Task: estimate the PBEsol ΔSCF on r2SCAN+rVV10 geometries result for a surface Al atom (bonded to 3 N, and to N of the adsorbate; 1.8 Å below the adsorbate-free surface's top heavy atom) beside intact adsorbed NH3 on AlN(0001), with three F for every four top Al atoms (coverage 1.00 per nm²) (remark: its lab check passed, but had no case like this; the slab has an unscreened polarization field; the slab's own field lowers the top's lines by roughly 0.55 eV against the substrate's; a bond of the surface opens).
Answer: Al 2p3/2 BE shift from the substrate signal 0.02 eV

Task: estimate the HSE06 ΔSCF on r2SCAN+rVV10 geometries result for an Al atom (in C6H14AlO2; bonded to 2 O, and to 3 O of the surface) of the adsorbed product of the step O-H* + Al(OiPr)3 → O-Al(OiPr)2* + iPrOH on hydroxylated (0001) surface of α-Al2O3 with a bridging OH density of 15.3 nm⁻² (0.73 nm⁻² coverage) (remark: not checked against measurements; the product may have lower forms).
Answer: core-level Al 2p3/2 binding-energy shift (relative to Al bonded to 3 O in gaseous Al(OiPr)3) -2.06 eV